Simulation summary

| formula | symmetry | system | functional | remark | result |
|---|---|---|---|---|---|
| vacancy-ordered double perovskite Rb2SnCl6 | - | - | DFT (PBEsol) | - | highest zone-centre vibration of the computed cell 299.2 cm⁻¹ |
| MgBe2B2O6 | Pnnm | - | MACE-MPA-0 (machine-learned potential) | - | highest zone-centre vibration of the computed cell 1303 cm⁻¹ |
| sodium lithium chloride (Na3LiCl4) | Pm-3m | - | DFT (PBE) | - | highest zone-centre vibration of the computed cell 202.0 cm⁻¹ |
| TaNb5N10 | Cm | - | MACE-MPA-0 (machine-learned potential) | - | highest zone-centre vibration of the computed cell 673.3 cm⁻¹; energy of mixing from Ta3N5 and Nb3N5 in the Cmcm structure 3.931 meV/atom |
| Rb2HfI2Cl4 | I4/mmm | - | SevenNet-0 (machine-learned potential) | - | highest zone-centre vibration of the computed cell 296.8 cm⁻¹ |
| cubic perovskite SrSnO3 | - | - | DFT (PBE) | - | highest zone-centre vibration of the computed cell 775.0 cm⁻¹ |
| BaSrCeSnO6 | Pmmm | - | MACE-MPA-0 (machine-learned potential) | - | highest zone-centre vibration of the computed cell 680.9 cm⁻¹ |
| Ag4GeCS6 | Cm | - | DFT (r2SCAN) | - | highest zone-centre vibration of the computed cell 936.3 cm⁻¹ |
| magnesium cadmium tin oxide (MgCdSn2O6) | Pmc21 | - | SevenNet-0 (machine-learned potential) | - | highest zone-centre vibration of the computed cell 652.8 cm⁻¹ |
| BaSr3Ca2Mo2O12 | P-4m2 | - | PET-OMAD-S (machine-learned potential) | - | highest zone-centre vibration of the computed cell 833.5 cm⁻¹ |
| aluminum gallium phosphide (AlGaP2) | P-4m2 | - | GFN1-xTB (tight binding) | - | highest zone-centre vibration of the computed cell 368.3 cm⁻¹; energy of mixing from GaP and AlP in the F-43m structure -46.37 meV/atom |
| Ba3SrMg2P3Cl3 | Cm | - | SevenNet-0 (machine-learned potential) | - | highest zone-centre vibration of the computed cell 426.4 cm⁻¹ |
| lithium sodium sulfide (LiNaS) | F-43m | - | SevenNet-0 (machine-learned potential) | - | highest zone-centre vibration of the computed cell 307.7 cm⁻¹ |
| aluminum gallium phosphide (Al3Ga2P5) | I-4m2 | - | DFT (PBE) | - | highest zone-centre vibration of the computed cell 464.0 cm⁻¹ |
| Bi2SeS2 | Pnma | - | DFT (r2SCAN) | - | highest zone-centre vibration of the computed cell 288.3 cm⁻¹ |
| rock salt LiCl | Fm-3m | - | SCAN | doubtful | highest zone-centre vibration of the computed cell 253.2 cm⁻¹ |
| SnPb3SSe2Te | Pmmm | - | DFT (PBEsol) | - | highest zone-centre vibration of the computed cell 180.3 cm⁻¹ |
| Pt2SeS3 | - | free-standing 2D crystal | GFN1-xTB (tight binding) | - | highest zone-centre vibration of the computed cell 313.4 cm⁻¹ |
| MgHg3SO3 | P3m1 | - | DFT (PBEsol) | - | highest zone-centre vibration of the computed cell 529.3 cm⁻¹ |
| indium gallium telluride (InGa3Te4) | I-42m | - | DFT (PBE) | - | highest zone-centre vibration of the computed cell 196.1 cm⁻¹ |
| hafnium zirconium titanium oxide (Hf2ZrTiO8) | I-4 | - | DFT (PBEsol) | - | highest zone-centre vibration of the computed cell 735.3 cm⁻¹ |
| In2AlGaN4 | Pm | - | MACE-MPA-0+D3(BJ) (machine-learned potential) | - | highest zone-centre vibration of the computed cell 703.4 cm⁻¹; energy of mixing from InGaN2 and InAlN2 in the Pmn21 structure -1.164 meV/atom |
| zinc blende CdO | - | - | AM05 | - | highest zone-centre vibration of the computed cell 475.6 cm⁻¹ |
| antifluorite Na2Se | - | - | DFT (PBE) | - | highest zone-centre vibration of the computed cell 221.3 cm⁻¹ |
| YScAlInN4 | Pmm2 | - | PET-OMat-S (machine-learned potential) | - | highest zone-centre vibration of the computed cell 607.8 cm⁻¹ |
| Bi3SbO4Br4 | - | sheet | PET-OMat-S (machine-learned potential) | - | highest zone-centre vibration of the computed cell 502.4 cm⁻¹ |
| BaTeS2 | P-421m | - | DFT (r2SCAN) | - | highest zone-centre vibration of the computed cell 313.4 cm⁻¹ |
| SnSiC2 | P-4m2 | - | DFT (PBEsol) | - | highest zone-centre vibration of the computed cell 711.3 cm⁻¹; energy of mixing from SnC and SiC in the F-43m structure 98.77 meV/atom |
| Ge2STe | P21/m | - | rVV10 | - | highest zone-centre vibration of the computed cell 264.4 cm⁻¹ |
| molybdenum tungsten oxide (MoWO6) | P4mm | - | DFT (r2SCAN) | - | highest zone-centre vibration of the computed cell 1029 cm⁻¹ |
| calcium tin hafnium oxide (Ca2SnHfO6) | P4mm | - | MACE-MPA-0 (machine-learned potential) | - | highest zone-centre vibration of the computed cell 780.4 cm⁻¹ |
| copper silver chloride (CuAg3Cl4) | P-43m | - | revPBE | - | highest zone-centre vibration of the computed cell 209.6 cm⁻¹; energy of mixing from CuCl and AgCl in the F-43m structure 3.848 meV/atom |